## Sr2Ag3InGe4 (P-4m2)
r²SCAN results
unscreened plasma energy of free electrons: 4.08 eV
least unscreened plasma energy over polarisations: 2.10 eV
lowest plasmon: 12.63 eV
sunlight absorbed by an opaque piece: 44 %
daylight through a 10 nm film: 28 %
width of hyperbolic range: 0.17 eV

## AlZn$_2$Y$_3$ (P$\bar{3}$m1, No. 164)
r²SCAN results
unscreened plasma energy of free electrons: 3.17 eV
least unscreened plasma energy over polarisations: 3.10 eV
lowest plasmon: 12.94 eV
sunlight absorbed by an opaque piece: 47 %
daylight through a 10 nm film: 21 %
width of hyperbolic range: 0.00 eV

## ZnPt$_5$Sc$_6$ (Immm, No. 71)
r²SCAN results
unscreened plasma energy of free electrons: 4.57 eV
least unscreened plasma energy over polarisations: 3.70 eV
lowest plasmon: 12.43 eV
plasmonic quality −ε1/ε2 at 633 nm: 0.85
sunlight absorbed by an opaque piece: 37 %
daylight through a 10 nm film: 54 %

## Y4Ga5Ge2 (P2/m)
r²SCAN results
unscreened plasma energy of free electrons: 3.88 eV
least unscreened plasma energy over polarisations: 3.62 eV
lowest plasmon: 14.19 eV
sunlight absorbed by an opaque piece: 44 %
daylight through a 10 nm film: 27 %
width of hyperbolic range: 0.00 eV

## Al$_2$FeB$_2$ (P4/mbm, No. 127)
r²SCAN results
unscreened plasma energy of free electrons: 4.00 eV
least unscreened plasma energy over polarisations: 3.57 eV
lowest plasmon: 22.25 eV
sunlight absorbed by an opaque piece: 53 %
daylight through a 10 nm film: 31 %
width of hyperbolic range: 0.00 eV

## Ni$_2$TaB$_4$ (Immm, No. 71)
r²SCAN results
unscreened plasma energy of free electrons: 4.15 eV
least unscreened plasma energy over polarisations: 2.78 eV
lowest plasmon: 23.41 eV
sunlight absorbed by an opaque piece: 47 %
daylight through a 10 nm film: 24 %
width of hyperbolic range: 0.00 eV

## ZnPdHf$_2$Ge$_2$ (Pmc2$_1$, No. 26)
r²SCAN results
unscreened plasma energy of free electrons: 2.65 eV
least unscreened plasma energy over polarisations: 2.54 eV
lowest plasmon: 17.73 eV
sunlight absorbed by an opaque piece: 48 %
daylight through a 10 nm film: 24 %
width of hyperbolic range: 0.00 eV

## IrRhSr$_2$Ge$_2$ (Ibam, No. 72)
r2SCAN+rVV10 results
unscreened plasma energy of free electrons: 3.28 eV
least unscreened plasma energy over polarisations: 2.86 eV
lowest plasmon: 12.37 eV
sunlight absorbed by an opaque piece: 53 %
daylight through a 10 nm film: 39 %
width of hyperbolic range: 0.00 eV

## PtNi$_2$Sb$_6$ (P$\bar{3}$1m, No. 162)
r²SCAN results
unscreened plasma energy of free electrons: 3.18 eV
least unscreened plasma energy over polarisations: 2.48 eV
lowest plasmon: 16.45 eV
sunlight absorbed by an opaque piece: 37 %
daylight through a 10 nm film: 9 %
width of hyperbolic range: 0.00 eV

## Al$_9$AgSc$_2$ (P4/mmm, No. 123)
r²SCAN results
unscreened plasma energy of free electrons: 4.84 eV
least unscreened plasma energy over polarisations: 3.98 eV
lowest plasmon: 15.37 eV
plasmonic quality −ε1/ε2 at 633 nm: 0.31
sunlight absorbed by an opaque piece: 32 %
daylight through a 10 nm film: 12 %

## La3Cu2Si3 (Cmcm)
r²SCAN results
unscreened plasma energy of free electrons: 1.95 eV
least unscreened plasma energy over polarisations: 1.41 eV
lowest plasmon: 13.47 eV
sunlight absorbed by an opaque piece: 50 %
daylight through a 10 nm film: 30 %
width of hyperbolic range: 0.00 eV

## Sn$_2$NiCoLa$_6$ (I4/mmm, No. 139)
r²SCAN results
unscreened plasma energy of free electrons: 2.27 eV
least unscreened plasma energy over polarisations: 2.04 eV
lowest plasmon: 11.50 eV
sunlight absorbed by an opaque piece: 46 %
daylight through a 10 nm film: 26 %
width of hyperbolic range: 0.00 eV

## Pt$_2$NiMg$_3$Y$_3$ (P$\bar{6}$2m, No. 189)
r²SCAN results
unscreened plasma energy of free electrons: 3.40 eV
least unscreened plasma energy over polarisations: 2.73 eV
lowest plasmon: 13.27 eV
plasmonic quality −ε1/ε2 at 633 nm: 0.01
sunlight absorbed by an opaque piece: 37 %
daylight through a 10 nm film: 23 %

## Mg5Cu2Ga5 (C2/m)
r²SCAN results
unscreened plasma energy of free electrons: 6.60 eV
least unscreened plasma energy over polarisations: 5.89 eV
lowest plasmon: 13.26 eV
plasmonic quality −ε1/ε2 at 633 nm: 0.73
sunlight absorbed by an opaque piece: 24 %
daylight through a 10 nm film: 17 %

## BiLaCa (I4/mmm, No. 139)
r2SCAN+rVV10 results
unscreened plasma energy of free electrons: 3.47 eV
least unscreened plasma energy over polarisations: 0.80 eV
lowest plasmon: 11.56 eV
sunlight absorbed by an opaque piece: 56 %
daylight through a 10 nm film: 37 %
width of hyperbolic range: 0.65 eV

## Pt$_3$PdLa$_4$ (Pmm2, No. 25)
r²SCAN results
unscreened plasma energy of free electrons: 4.90 eV
least unscreened plasma energy over polarisations: 4.07 eV
lowest plasmon: 11.22 eV
sunlight absorbed by an opaque piece: 46 %
daylight through a 10 nm film: 34 %
width of hyperbolic range: 0.00 eV

## Sc5Rh4In (P4/mmm)
r²SCAN results
unscreened plasma energy of free electrons: 3.87 eV
least unscreened plasma energy over polarisations: 3.80 eV
lowest plasmon: 11.57 eV
plasmonic quality −ε1/ε2 at 633 nm: 0.24
sunlight absorbed by an opaque piece: 43 %
daylight through a 10 nm film: 39 %

## Au$_8$Ca (I4/mmm, No. 139)
r²SCAN results
unscreened plasma energy of free electrons: 6.05 eV
least unscreened plasma energy over polarisations: 5.72 eV
plasmonic quality −ε1/ε2 at 633 nm: 1.6
sunlight absorbed by an opaque piece: 25 %
daylight through a 10 nm film: 47 %
width of hyperbolic range: 0.00 eV

## La$_2$SeCl$_2$ (R$\bar{3}$m, No. 166)
r2SCAN+rVV10 results
unscreened plasma energy of free electrons: 3.30 eV
least unscreened plasma energy over polarisations: 0.24 eV
lowest plasmon: 9.75 eV
sunlight absorbed by an opaque piece: 56 %
daylight through a 10 nm film: 61 %
width of hyperbolic range: 1.19 eV

## Mn$_3$P (I$\bar{4}$, No. 82)
r²SCAN results
unscreened plasma energy of free electrons: 1.24 eV
least unscreened plasma energy over polarisations: 1.12 eV
sunlight absorbed by an opaque piece: 45 %
daylight through a 10 nm film: 25 %
mean interband ε2 from 800 to 2500 nm: 37

## Al$_7$Cu (Fm$\bar{3}$m, No. 225)
r²SCAN results
unscreened plasma energy of free electrons: 8.19 eV
lowest plasmon: 16.14 eV
plasmonic quality −ε1/ε2 at 633 nm: 1.1
sunlight absorbed by an opaque piece: 13 %
daylight through a 10 nm film: 9 %
mean interband ε2 from 800 to 2500 nm: 107

## Pd$_3$CoBi$_2$O$_8$ (P$\bar{1}$, No. 2)
r2SCAN+U results
unscreened plasma energy of free electrons: 2.36 eV
least unscreened plasma energy over polarisations: 0.57 eV
lowest plasmon: 9.53 eV
sunlight absorbed by an opaque piece: 67 %
daylight through a 10 nm film: 59 %
width of hyperbolic range: 0.97 eV

## GaZn$_2$Cu (P4/mmm, No. 123)
r²SCAN results
unscreened plasma energy of free electrons: 8.98 eV
least unscreened plasma energy over polarisations: 6.92 eV
lowest plasmon: 13.02 eV
plasmonic quality −ε1/ε2 at 633 nm: 0.71
sunlight absorbed by an opaque piece: 21 %
daylight through a 10 nm film: 17 %

## Zr2Bi (C2/m)
r²SCAN results
unscreened plasma energy of free electrons: 2.55 eV
least unscreened plasma energy over polarisations: 2.09 eV
lowest plasmon: 16.29 eV
sunlight absorbed by an opaque piece: 47 %
daylight through a 10 nm film: 20 %
width of hyperbolic range: 0.00 eV

## Y$_2$CaO$_2$ (I4/mmm, No. 139)
r2SCAN+rVV10 results
unscreened plasma energy of free electrons: 3.13 eV
least unscreened plasma energy over polarisations: 0.85 eV
lowest plasmon: 2.71 eV
width of clear window above plasmon: 1.34 eV
plasmonic quality −ε1/ε2 at 633 nm: 0.34
sunlight absorbed by an opaque piece: 48 %

## InSc$_3$O (Cmcm, No. 63)
r²SCAN results
unscreened plasma energy of free electrons: 1.70 eV
least unscreened plasma energy over polarisations: 1.42 eV
lowest plasmon: 12.93 eV
sunlight absorbed by an opaque piece: 49 %
daylight through a 10 nm film: 26 %
width of hyperbolic range: 0.00 eV

## Rh$_3$BaAs$_2$ (C2/m, No. 12)
r²SCAN results
unscreened plasma energy of free electrons: 2.58 eV
least unscreened plasma energy over polarisations: 1.53 eV
lowest plasmon: 12.49 eV
plasmonic quality −ε1/ε2 at 633 nm: 0.18
sunlight absorbed by an opaque piece: 45 %
daylight through a 10 nm film: 31 %

## Co$_2$Nb$_2$Y (I4/mmm, No. 139)
r²SCAN results
unscreened plasma energy of free electrons: 4.51 eV
lowest plasmon: 14.35 eV
sunlight absorbed by an opaque piece: 45 %
daylight through a 10 nm film: 18 %
width of hyperbolic range: 0.00 eV
mean interband ε2 from 800 to 2500 nm: 24

## Au$_2$Ba$_3$As$_4$ (C2/m, No. 12)
r2SCAN+rVV10 results
unscreened plasma energy of free electrons: 1.70 eV
least unscreened plasma energy over polarisations: 0.48 eV
lowest plasmon: 11.64 eV
sunlight absorbed by an opaque piece: 59 %
daylight through a 10 nm film: 38 %
width of hyperbolic range: 0.00 eV

## Sc$_4$BiTeSe$_2$ (P2/m, No. 10)
r²SCAN results
unscreened plasma energy of free electrons: 3.28 eV
least unscreened plasma energy over polarisations: 2.46 eV
lowest plasmon: 17.06 eV
sunlight absorbed by an opaque piece: 54 %
daylight through a 10 nm film: 46 %
width of hyperbolic range: 0.34 eV

## IrPtAg (P4/nmm)
r²SCAN results
unscreened plasma energy of free electrons: 5.96 eV
least unscreened plasma energy over polarisations: 4.78 eV
plasmonic quality −ε1/ε2 at 633 nm: 0.80
sunlight absorbed by an opaque piece: 25 %
daylight through a 10 nm film: 16 %
width of hyperbolic range: 0.00 eV

## Rh$_4$Ni$_4$Co (I4/mmm, No. 139)
r²SCAN results
unscreened plasma energy of free electrons: 5.48 eV
least unscreened plasma energy over polarisations: 5.35 eV
lowest plasmon: 23.00 eV
plasmonic quality −ε1/ε2 at 633 nm: 0.62
sunlight absorbed by an opaque piece: 25 %
daylight through a 10 nm film: 15 %